Calculated properties

At the PET-OMAD-S (machine-learned potential) level, a neutral Zn interstitial in Zn4TeSe2S (P-42m) (32-atom cell, from the pure elements) shows an E_form of 2.34 eV.
According to r2SCAN, niobium on the zirconium site in ZrTiSi₄ (F222, No. 22) (1 out of 6) has a mean density of states in a window of roughly ±0.4 eV centred on EF of 0.320 states/eV per atom.